Relaxed structures from a DFT study of an O vacancy near the interface of SiO2 on the polar faces of GaN

They can include metastable forms and reference structures, such as a clean host or a free molecule. Learned potentials proposed many of the starting structures, and made any amorphous part.

A reaction's end (Ga79H8N75O73Si33), relaxed in r2SCAN:
268
Lattice="11.4786 0 0 -0.4415 11.4701 0 0.483 -0.349 25.1699" pbc="T T T"
N 2.275 8.883 0.4
N 8.465 7.261 0.511
N 4.577 11.148 0.621
N 9.396 4.233 0.7
N 6.258 4.93 0.743
N 3.241 5.826 0.721
N 0.123 6.535 0.734
N 5.407 8.027 0.726
N 1.894 0.52 0.845
N 1.021 3.524 0.84
N 10.707 9.626 0.833
N 7.718 10.394 0.831
N 10.315 1.235 0.901
N 7.2 1.962 0.882
N 4.125 2.775 0.97
Ga 4.07 9.37 1.203
Ga 8.023 5.482 1.261
Ga 1.879 7.109 1.277
Ga 10.255 7.792 1.26
Ga 7.182 8.589 1.324
Ga 1.028 10.146 1.323
Ga 6.752 0.152 1.377
Ga 3.722 0.936 1.364
Ga 8.977 2.48 1.428
Ga 2.782 4.068 1.401
Ga 11.132 4.791 1.361
Ga 5.013 6.241 1.416
Ga 0.564 1.758 1.502
Ga 5.895 3.235 1.517
Ga 9.444 10.939 1.491
N 10.25 7.817 3.25
N 4.085 9.351 3.219
N 6.751 0.156 3.339
N 3.679 0.931 3.337
N 2.769 4.021 3.35
N 11.15 4.763 3.32
N 8.063 5.534 3.256
N 4.992 6.285 3.348
N 1.897 7.088 3.261
N 7.19 8.575 3.283
N 1.023 10.111 3.279
N 0.583 1.718 3.42
N 8.951 2.476 3.382
N 5.875 3.228 3.434
N 9.415 10.886 3.416
Ga 0.119 6.562 3.907
Ga 8.505 7.299 3.937
Ga 5.413 8.088 3.924
Ga 2.348 8.854 3.936
Ga 10.74 9.58 3.946
Ga 1.912 0.417 3.966
Ga 10.287 1.209 4.022
Ga 7.191 1.934 4.006
Ga 4.085 2.724 3.993
Ga 1.007 3.516 3.991
Ga 9.378 4.277 3.96
Ga 6.325 5.028 3.99
Ga 3.214 5.806 3.953
Ga 7.634 10.351 3.971
Ga 4.543 11.112 3.955
N 1.895 0.407 5.92
N 7.176 1.939 5.944
N 4.079 2.721 5.949
N 1.001 3.489 5.926
N 9.374 4.269 5.914
N 6.31 5.025 5.937
N 3.228 5.788 5.901
N 0.127 6.548 5.881
N 8.506 7.302 5.904
N 5.426 8.077 5.9
N 2.35 8.855 5.898
N 10.748 9.584 5.901
N 7.637 10.348 5.928
N 4.547 11.114 5.923
N 10.288 1.19 5.97
Ga 8.94 2.476 6.538
Ga 11.15 4.756 6.53
Ga 1.906 7.063 6.507
Ga 10.271 7.816 6.537
Ga 9.415 10.845 6.546
Ga 6.757 0.152 6.567
Ga 3.654 0.919 6.551
Ga 0.596 1.699 6.564
Ga 5.861 3.238 6.557
Ga 2.753 4.019 6.557
Ga 8.058 5.533 6.595
Ga 4.986 6.296 6.571
Ga 7.189 8.571 6.572
Ga 4.113 9.336 6.573
Ga 1.016 10.106 6.575
N 1.93 7.059 8.437
N 6.767 0.15 8.527
N 3.646 0.915 8.506
N 0.61 1.682 8.524
N 8.924 2.465 8.468
N 5.848 3.239 8.506
N 2.722 4.024 8.5
N 11.143 4.728 8.476
N 4.992 6.285 8.538
N 10.265 7.812 8.493
N 7.2 8.569 8.541
N 4.129 9.328 8.55
N 9.436 10.825 8.498
N 8.037 5.521 8.561
N 1.018 10.106 8.555
Ga 10.271 1.186 9.018
Ga 0.161 6.534 9.003
Ga 7.168 1.958 9.134
Ga 4.053 2.74 9.065
Ga 9.376 4.23 9.132
Ga 2.337 8.808 9.144
Ga 4.548 11.143 9.125
Ga 1.911 0.409 9.226
Ga 0.98 3.473 9.183
Ga 6.267 4.996 9.239
Ga 3.218 5.786 9.179
Ga 8.515 7.295 9.201
Ga 5.462 8.038 9.208
Ga 10.749 9.556 9.207
Ga 7.676 10.353 9.171
N 10.238 1.19 10.898
N 0.225 6.527 10.871
N 3.991 2.765 10.951
N 7.129 1.958 11.085
N 9.36 4.207 11.072
N 3.229 5.772 11.104
N 2.376 8.805 11.094
N 7.742 10.371 11.121
N 4.538 11.156 11.107
N 0.905 3.438 11.208
N 8.513 7.272 11.183
N 5.486 8.054 11.235
N 10.794 9.492 11.247
N 1.932 0.411 11.292
N 6.218 4.96 11.255
Ga 4.131 9.347 11.482
Ga 11.109 4.846 11.606
Ga 6.8 0.162 11.708
Ga 3.753 1.051 11.743
Ga 0.441 1.582 11.696
Ga 8.924 2.418 11.673
Ga 5.724 3.121 11.722
Ga 10.352 7.603 11.669
Ga 9.54 10.91 11.682
Ga 2.723 4.006 11.791
Ga 8.02 5.45 11.771
Ga 1.896 7.005 11.788
Ga 7.273 8.62 11.888
Ga 1.096 10.036 11.921
Ga 4.916 6.269 11.963
O 10.637 6.025 13.068
O 10.948 0.306 13.194
O 4.889 2.008 13.2
H 2.736 3.937 13.314
H 1.683 6.931 13.296
O 6.633 -0.186 13.445
O 8.927 1.974 13.435
O 8.182 5.283 13.562
O 7.407 8.921 13.686
O 1.466 9.743 13.666
O 4.806 6.345 13.796
Si 9.605 5.557 14.245
Si 9.812 0.908 14.256
Si 7.065 10.337 14.406
Si 4.958 2.378 14.805
O 8.483 11.107 14.761
O 6.059 3.592 14.87
O 3.17 8.05 14.918
Si 2.378 9.462 14.948
O 10.129 4.23 14.981
O 3.532 10.615 14.978
Si 3.923 6.635 15.118
O 3.5 2.87 15.298
O 2.802 5.451 15.301
O 9.612 6.805 15.279
O 10.569 1.654 15.474
O 0.971 3.47 15.679
O 6.094 10.206 15.712
O 5.416 1.162 15.759
Si 10.883 3.177 15.941
Si 2.488 3.981 15.899
O 7.352 5.806 16.037
Si 4.729 11.038 15.994
Si 6.78 4.269 16.156
O 1.517 9.511 16.302
Si 8.503 6.913 16.435
O 4.755 6.72 16.557
O 7.912 3.259 16.7
O 8.162 8.487 16.66
O 10.483 9.833 16.856
O 5.627 4.378 17.301
O 10.35 3.311 17.485
O 2.663 4.054 17.481
Si 0.477 9.548 17.508
Si 9.002 9.615 17.487
O 4.237 10.728 17.505
O 8.091 10.938 17.684
Si 5.257 5.86 17.855
O 9.099 6.435 17.864
Si 8.816 3.159 18.051
O 0.497 8.123 18.305
O 0.906 10.753 18.522
O 6.58 6.371 18.706
O 8.544 1.78 18.829
Si 2.716 4.779 18.898
O 4.061 5.716 18.946
Si 4.865 -0.265 19.043
Si 7.993 0.272 19.002
O 9.352 9.154 19.008
O 8.356 4.322 19.097
O 1.422 5.72 19.138
Si 8.133 5.928 19.062
O 6.405 0.202 19.174
O 3.975 1.075 19.272
Si 0.976 7.22 19.567
O 2.829 3.564 19.931
O 4.018 9.964 20.039
Si 1.204 -0.238 20.073
O 2.303 7.901 20.187
Si 3.136 2.023 20.294
O 8.144 11.041 20.345
O 1.683 1.28 20.37
Si 9.429 10.067 20.355
O 8.581 6.601 20.456
O 10.69 11.063 20.469
O 11.229 7.064 20.643
H 4.713 6.457 20.711
H 5.968 7.283 20.94
Si 2.868 9.22 20.94
O 1.638 10.273 21.022
O 5.121 7.066 21.34
Si 9.772 7.329 21.3
O 9.494 8.915 21.468
O 4.032 2.199 21.62
O 5.291 0.028 22.4
O 3.131 8.745 22.486
Si 4.863 1.517 22.814
O 9.644 6.75 22.828
O 6.079 2.317 23.528
O 4.898 4.558 23.498
O 2.495 5.695 23.473
O 5.51 8.865 23.513
O 9.827 2.293 23.594
O 8.407 4.459 23.638
O 11.159 4.637 23.579
O 0.836 7.872 23.612
O 1.117 1.267 23.744
O 6.978 6.554 23.678
O 7.721 -0.283 23.774
O 8.271 8.661 23.793
Si 2.155 8.769 23.786
O 1.714 10.327 23.812
Ga 5.546 10.629 23.806
O 9.877 10.7 23.799
Ga 6.61 4.101 23.938
Ga 0.761 6.054 23.936
Si 8.512 7.081 23.945
O 3.692 1.187 23.957
Si 9.843 3.827 24.043
Ga 10.855 0.927 24.099
Si 3.966 5.708 24.093
Si 5.607 7.411 24.108
Si 8.422 10.188 24.227
Si 2.333 0.385 24.262
H 7.639 1.596 25.025
H 1.481 3.092 24.989
H 11.135 9.359 24.983
H 4.681 2.447 25.124

A reaction's end (Ga79H8N75O73Si33), relaxed in r2SCAN:
268
Lattice="11.4786 0 0 -0.4415 11.4701 0 0.483 -0.349 25.1699" pbc="T T T"
N 2.287 8.869 0.399
N 8.472 7.243 0.522
N 4.58 11.132 0.616
N 9.426 4.221 0.732
N 6.262 4.928 0.706
N 5.421 8.022 0.747
N 1.895 0.511 0.837
N 1.031 3.518 0.846
N 3.237 5.828 0.762
N 0.127 6.537 0.754
N 10.711 9.616 0.834
N 7.722 10.384 0.829
N 10.318 1.225 0.899
N 7.211 1.953 0.875
N 4.129 2.767 0.965
Ga 4.071 9.363 1.22
Ga 8.019 5.46 1.25
Ga 1.88 7.112 1.302
Ga 10.255 7.785 1.277
Ga 7.202 8.579 1.332
Ga 1.034 10.137 1.318
Ga 6.757 0.146 1.37
Ga 3.727 0.93 1.355
Ga 8.984 2.469 1.436
Ga 2.791 4.055 1.412
Ga 11.151 4.789 1.385
Ga 5.032 6.215 1.426
Ga 0.567 1.75 1.498
Ga 5.904 3.242 1.482
Ga 9.448 10.931 1.489
N 4.09 9.344 3.226
N 6.757 0.149 3.335
N 3.684 0.924 3.331
N 11.161 4.759 3.338
N 8.069 5.525 3.258
N 1.9 7.085 3.278
N 10.254 7.811 3.261
N 7.198 8.569 3.289
N 1.029 10.105 3.277
N 0.588 1.712 3.417
N 8.958 2.467 3.388
N 5.882 3.222 3.416
N 2.775 4.014 3.358
N 5 6.278 3.355
N 9.42 10.88 3.414
Ga 0.123 6.558 3.921
Ga 8.509 7.287 3.942
Ga 5.42 8.08 3.929
Ga 2.352 8.851 3.945
Ga 10.745 9.576 3.948
Ga 1.918 0.412 3.963
Ga 10.293 1.202 4.024
Ga 7.193 1.93 3.999
Ga 4.098 2.718 3.987
Ga 1.015 3.507 3.998
Ga 9.383 4.271 3.962
Ga 6.333 5.015 3.989
Ga 3.221 5.8 3.958
Ga 7.64 10.346 3.971
Ga 4.549 11.108 3.954
N 1.901 0.403 5.918
N 7.181 1.934 5.941
N 4.087 2.715 5.945
N 1.008 3.482 5.932
N 9.379 4.264 5.918
N 6.315 5.018 5.938
N 3.234 5.783 5.905
N 0.132 6.544 5.892
N 8.511 7.296 5.909
N 5.432 8.072 5.904
N 2.355 8.852 5.905
N 10.754 9.58 5.903
N 7.642 10.343 5.929
N 4.552 11.11 5.922
N 10.294 1.184 5.972
Ga 3.66 0.915 6.55
Ga 8.945 2.471 6.537
Ga 11.155 4.75 6.534
Ga 1.913 7.058 6.512
Ga 10.275 7.812 6.541
Ga 9.42 10.84 6.547
Ga 6.762 0.148 6.567
Ga 0.602 1.693 6.566
Ga 5.866 3.232 6.557
Ga 2.761 4.012 6.558
Ga 8.063 5.526 6.598
Ga 4.993 6.29 6.572
Ga 7.194 8.566 6.573
Ga 4.12 9.332 6.576
Ga 1.021 10.103 6.579
N 1.936 7.055 8.441
N 6.772 0.147 8.526
N 3.651 0.912 8.506
N 0.615 1.678 8.527
N 8.928 2.461 8.468
N 5.853 3.236 8.508
N 2.728 4.02 8.501
N 11.148 4.724 8.48
N 4.997 6.281 8.54
N 10.269 7.808 8.497
N 7.205 8.565 8.542
N 9.441 10.821 8.499
N 8.041 5.516 8.564
N 4.135 9.324 8.552
N 1.023 10.102 8.557
Ga 10.276 1.182 9.019
Ga 0.166 6.53 9.005
Ga 7.172 1.954 9.134
Ga 4.058 2.736 9.066
Ga 9.38 4.226 9.134
Ga 2.342 8.805 9.146
Ga 4.553 11.141 9.125
Ga 1.917 0.405 9.227
Ga 0.986 3.47 9.184
Ga 6.271 4.992 9.242
Ga 3.223 5.782 9.181
Ga 8.519 7.291 9.202
Ga 5.467 8.034 9.209
Ga 10.754 9.553 9.208
Ga 7.68 10.35 9.171
N 10.242 1.187 10.899
N 0.231 6.525 10.873
N 3.995 2.762 10.952
N 7.133 1.956 11.085
N 9.364 4.204 11.075
N 3.234 5.77 11.106
N 2.381 8.802 11.096
N 7.746 10.369 11.121
N 4.542 11.155 11.107
N 0.911 3.436 11.21
N 8.517 7.269 11.184
N 5.49 8.052 11.236
N 10.797 9.489 11.246
N 1.937 0.408 11.293
N 6.221 4.958 11.26
Ga 4.136 9.346 11.482
Ga 11.113 4.843 11.606
Ga 6.804 0.16 11.706
Ga 3.757 1.048 11.743
Ga 0.446 1.58 11.693
Ga 8.928 2.415 11.673
Ga 5.728 3.119 11.724
Ga 10.356 7.6 11.668
Ga 9.543 10.907 11.682
Ga 2.728 4.003 11.794
Ga 8.024 5.448 11.773
Ga 1.901 7.002 11.79
Ga 7.278 8.618 11.887
Ga 1.099 10.034 11.919
Ga 4.919 6.269 11.969
O 10.642 6.023 13.067
O 10.944 0.295 13.195
O 4.891 2.01 13.202
H 2.744 3.938 13.318
H 1.691 6.928 13.299
O 8.928 1.97 13.435
O 6.194 11.282 13.444
O 8.185 5.285 13.565
O 7.412 8.919 13.685
O 1.46 9.736 13.665
O 4.797 6.366 13.801
Si 9.61 5.559 14.245
Si 9.812 0.903 14.256
Si 7.066 10.335 14.405
Si 4.959 2.382 14.806
O 8.48 11.107 14.769
O 6.051 3.604 14.87
O 3.148 8.05 14.948
O 10.133 4.232 14.983
Si 2.37 9.469 14.95
O 3.532 10.616 14.965
Si 3.92 6.642 15.131
O 3.5 2.867 15.306
O 2.811 5.449 15.319
O 9.619 6.813 15.274
O 10.576 1.652 15.468
O 0.975 3.471 15.681
O 6.089 10.201 15.707
O 5.421 1.163 15.755
Si 10.888 3.174 15.936
Si 2.493 3.978 15.912
O 7.365 5.812 16.042
Si 4.727 11.039 15.984
Si 6.779 4.278 16.156
O 1.505 9.555 16.301
Si 8.507 6.932 16.424
O 4.763 6.732 16.562
O 8.158 8.506 16.639
O 7.909 3.256 16.683
O 10.465 9.867 16.852
O 5.633 4.391 17.305
O 10.349 3.301 17.479
O 2.658 4.04 17.497
Si 0.458 9.566 17.5
Si 8.984 9.636 17.477
O 4.229 10.73 17.494
O 8.062 10.951 17.681
Si 5.254 5.872 17.866
O 9.109 6.482 17.863
Si 8.812 3.158 18.034
O 0.467 8.121 18.263
O 0.886 10.751 18.54
O 6.583 6.379 18.709
O 8.527 1.79 18.828
Si 2.719 4.79 18.904
O 4.06 5.721 18.948
Si 4.841 -0.25 19.029
Si 7.966 0.285 19
Si 8.136 5.944 19.036
O 9.333 9.168 18.997
O 8.365 4.341 19.059
O 1.417 5.729 19.126
O 6.378 0.222 19.175
O 3.943 1.087 19.243
Si 0.957 7.23 19.529
O 2.829 3.58 19.95
O 3.981 9.987 20.033
Si 1.173 -0.22 20.084
O 2.273 7.942 20.133
Si 3.128 2.031 20.289
Si 9.399 10.075 20.35
O 8.115 11.047 20.341
O 1.67 1.294 20.375
O 8.578 6.544 20.476
O 10.658 11.076 20.474
O 11.213 7.083 20.612
Si 2.82 9.246 20.919
O 1.598 10.293 21.047
Si 9.766 7.331 21.293
H 5.86 4.677 21.405
H 7.365 5.103 21.505
O 9.457 8.911 21.454
O 4.063 2.185 21.595
O 6.734 4.396 21.707
O 5.247 -0.011 22.419
O 3.124 8.692 22.434
Si 4.859 1.496 22.817
O 9.66 6.746 22.817
O 6.082 2.277 23.532
O 2.5 5.771 23.505
O 5.479 8.815 23.489
O 9.822 2.311 23.609
O 4.818 4.495 23.574
O 11.212 4.625 23.607
O 0.826 7.894 23.617
O 1.099 1.229 23.73
O 8.48 4.549 23.731
O 6.968 6.544 23.659
Ga 6.625 4.097 23.757
O 8.28 8.618 23.812
Si 2.177 8.75 23.771
O 1.793 10.319 23.793
Ga 5.535 10.587 23.803
O 9.865 10.69 23.79
O 7.268 11.134 23.754
O 3.669 1.219 23.947
Ga 0.759 6.078 23.962
Si 8.524 7.028 23.952
Ga 10.835 0.92 24.099
Si 9.888 3.838 24.086
Si 3.955 5.694 24.152
Si 5.622 7.397 24.164
Si 8.421 10.153 24.223
Si 2.335 0.379 24.254
H 7.652 1.594 25.018
H 1.488 3.101 24.994
H 11.14 9.336 24.982
H 4.679 2.457 25.119

A reaction's end (Ga79H8N75O73Si33), relaxed in r2SCAN:
268
Lattice="11.4786 0 0 -0.4415 11.4701 0 0.483 -0.349 25.1699" pbc="T T T"
N 2.29 8.868 0.395
N 8.472 7.24 0.511
N 4.578 11.128 0.614
N 9.422 4.219 0.719
N 6.266 4.928 0.699
N 0.127 6.536 0.745
N 5.418 8.017 0.74
N 1.9 0.515 0.824
N 1.029 3.516 0.839
N 3.237 5.823 0.753
N 10.713 9.616 0.826
N 7.719 10.377 0.822
N 10.315 1.223 0.894
N 7.21 1.948 0.869
N 4.128 2.763 0.959
Ga 8.019 5.46 1.248
Ga 4.072 9.358 1.217
Ga 1.881 7.108 1.293
Ga 10.254 7.784 1.267
Ga 7.2 8.571 1.323
Ga 1.036 10.138 1.309
Ga 6.757 0.142 1.365
Ga 3.728 0.928 1.357
Ga 8.982 2.468 1.43
Ga 2.79 4.053 1.406
Ga 11.148 4.788 1.375
Ga 5.031 6.211 1.419
Ga 0.566 1.748 1.489
Ga 5.905 3.241 1.471
Ga 9.445 10.927 1.481
N 4.09 9.342 3.223
N 6.756 0.147 3.33
N 3.683 0.923 3.329
N 11.159 4.757 3.329
N 8.069 5.524 3.254
N 1.899 7.084 3.272
N 10.253 7.811 3.253
N 7.196 8.566 3.283
N 1.029 10.106 3.269
N 0.587 1.71 3.41
N 8.957 2.467 3.382
N 5.88 3.221 3.408
N 2.774 4.012 3.353
N 4.998 6.276 3.35
N 9.419 10.878 3.408
Ga 0.122 6.557 3.914
Ga 8.508 7.287 3.938
Ga 5.42 8.077 3.924
Ga 2.351 8.85 3.939
Ga 10.745 9.575 3.941
Ga 1.916 0.412 3.96
Ga 10.292 1.2 4.017
Ga 7.191 1.929 3.994
Ga 4.097 2.718 3.983
Ga 1.013 3.506 3.992
Ga 9.383 4.27 3.958
Ga 6.332 5.014 3.984
Ga 3.219 5.798 3.953
Ga 7.638 10.343 3.966
Ga 4.549 11.106 3.951
N 1.899 0.403 5.915
N 7.179 1.934 5.936
N 4.085 2.715 5.941
N 1.005 3.482 5.927
N 9.378 4.263 5.914
N 6.314 5.018 5.934
N 3.232 5.783 5.902
N 0.13 6.544 5.886
N 8.509 7.296 5.905
N 5.43 8.071 5.9
N 2.353 8.851 5.901
N 10.753 9.58 5.898
N 7.64 10.343 5.925
N 4.551 11.109 5.919
N 10.292 1.184 5.966
Ga 3.658 0.915 6.547
Ga 8.943 2.47 6.533
Ga 11.154 4.75 6.53
Ga 1.91 7.058 6.509
Ga 10.274 7.812 6.537
Ga 9.419 10.84 6.543
Ga 6.761 0.148 6.563
Ga 0.599 1.693 6.563
Ga 5.864 3.232 6.554
Ga 2.759 4.012 6.554
Ga 8.061 5.526 6.593
Ga 4.991 6.289 6.569
Ga 7.193 8.566 6.57
Ga 4.118 9.331 6.572
Ga 1.019 10.103 6.575
N 1.933 7.055 8.439
N 6.77 0.148 8.523
N 3.648 0.912 8.504
N 0.612 1.679 8.524
N 8.926 2.462 8.464
N 5.85 3.236 8.505
N 2.725 4.02 8.498
N 11.146 4.725 8.477
N 4.995 6.282 8.537
N 10.268 7.809 8.495
N 7.203 8.566 8.54
N 9.439 10.822 8.496
N 8.039 5.517 8.561
N 4.132 9.325 8.55
N 1.021 10.103 8.555
Ga 10.273 1.183 9.017
Ga 0.163 6.531 9.005
Ga 7.17 1.956 9.131
Ga 4.056 2.737 9.064
Ga 9.378 4.227 9.13
Ga 2.34 8.805 9.143
Ga 4.551 11.141 9.122
Ga 1.914 0.407 9.225
Ga 0.983 3.47 9.184
Ga 6.269 4.993 9.24
Ga 3.221 5.782 9.179
Ga 8.517 7.292 9.2
Ga 5.465 8.034 9.207
Ga 10.751 9.554 9.206
Ga 7.679 10.351 9.167
N 10.239 1.189 10.897
N 0.226 6.526 10.874
N 3.992 2.763 10.951
N 7.131 1.958 11.084
N 9.361 4.207 11.071
N 3.231 5.771 11.104
N 2.377 8.803 11.095
N 7.745 10.371 11.119
N 4.54 11.156 11.106
N 0.907 3.436 11.21
N 8.515 7.27 11.183
N 5.488 8.052 11.236
N 10.794 9.492 11.249
N 1.934 0.41 11.291
N 6.218 4.96 11.259
Ga 4.133 9.346 11.479
Ga 11.109 4.845 11.608
Ga 6.802 0.162 11.703
Ga 3.753 1.05 11.741
Ga 0.442 1.581 11.7
Ga 8.926 2.418 11.671
Ga 5.725 3.121 11.723
Ga 10.352 7.603 11.67
Ga 9.542 10.912 11.682
Ga 2.724 4.005 11.793
Ga 8.021 5.449 11.771
Ga 1.898 7.003 11.789
Ga 7.276 8.62 11.885
Ga 1.098 10.036 11.92
Ga 4.915 6.27 11.97
O 10.637 6.021 13.074
O 10.956 0.322 13.196
O 4.888 2.018 13.205
H 2.74 3.944 13.318
H 1.687 6.928 13.297
O 6.643 -0.175 13.443
O 8.936 1.988 13.437
O 8.181 5.282 13.563
O 7.417 8.928 13.682
O 1.46 9.745 13.667
O 4.787 6.364 13.804
Si 9.817 0.921 14.259
Si 9.6 5.564 14.251
Si 7.075 10.345 14.4
Si 4.951 2.385 14.81
O 8.492 11.115 14.758
O 6.044 3.605 14.888
O 3.135 8.046 14.947
O 10.116 4.245 15.009
Si 2.372 9.472 14.951
O 3.546 10.607 14.959
Si 3.914 6.643 15.136
O 3.488 2.864 15.307
O 2.808 5.447 15.333
O 9.6 6.82 15.277
O 10.561 1.666 15.487
O 0.961 3.481 15.704
O 6.105 10.212 15.707
O 5.415 1.164 15.757
Si 2.485 3.976 15.924
Si 10.872 3.188 15.961
O 7.338 5.827 16.029
Si 4.736 11.038 15.979
Si 6.761 4.295 16.169
O 1.516 9.571 16.306
Si 8.495 6.923 16.438
O 4.756 6.745 16.566
O 7.896 3.291 16.724
O 8.168 8.499 16.679
O 10.477 9.87 16.857
O 5.617 4.406 17.32
O 10.333 3.315 17.508
O 2.659 4.027 17.508
Si 0.47 9.574 17.508
Si 9.002 9.639 17.495
O 4.242 10.722 17.49
O 8.083 10.96 17.692
Si 5.245 5.892 17.877
O 9.089 6.419 17.86
Si 8.798 3.18 18.071
O 0.482 8.129 18.27
O 0.896 10.764 18.546
O 6.577 6.397 18.709
O 8.508 1.805 18.858
Si 2.718 4.792 18.908
O 4.044 5.737 18.947
Si 4.848 -0.249 19.021
Si 7.976 0.283 19.01
O 9.364 9.189 19.016
O 8.335 4.336 19.141
O 1.408 5.721 19.127
Si 8.119 5.959 19.076
O 6.388 0.212 19.183
O 3.966 1.104 19.213
Si 0.974 7.231 19.533
O 2.84 3.581 19.958
O 3.972 10.006 20.036
Si 1.191 -0.221 20.096
O 2.311 7.925 20.113
Si 3.17 2.036 20.282
O 1.732 1.273 20.419
Si 9.426 10.099 20.366
O 8.128 11.056 20.354
O 8.615 6.623 20.452
O 10.668 11.126 20.475
O 11.249 7.102 20.635
Si 2.826 9.231 20.914
O 1.575 10.245 21.045
H 7.333 3.898 21.116
H 5.787 3.956 21.336
Si 9.793 7.358 21.298
O 9.513 8.945 21.477
O 4.168 2.212 21.55
O 6.633 4.327 21.628
O 5.232 -0.017 22.434
O 3.132 8.678 22.427
Si 4.876 1.499 22.821
O 9.678 6.758 22.819
O 6.104 2.275 23.53
O 2.498 5.753 23.498
O 5.477 8.804 23.483
O 9.822 2.306 23.593
O 4.823 4.479 23.573
O 11.213 4.621 23.6
O 0.837 7.898 23.616
O 1.088 1.216 23.72
Ga 6.634 4.125 23.734
O 8.482 4.539 23.694
O 6.965 6.52 23.664
O 7.264 11.126 23.745
O 8.26 8.609 23.801
Si 2.189 8.75 23.766
O 1.83 10.326 23.779
Ga 5.533 10.573 23.807
O 9.86 10.681 23.788
O 3.645 1.265 23.911
Si 8.52 7.018 23.936
Ga 0.759 6.079 23.951
Ga 10.827 0.912 24.095
Si 9.888 3.834 24.073
Si 3.956 5.683 24.139
Si 2.338 0.387 24.24
Si 5.622 7.384 24.154
Si 8.414 10.142 24.215
H 7.648 1.593 25.012
H 1.487 3.103 24.987
H 11.141 9.335 24.975
H 4.674 2.458 25.113
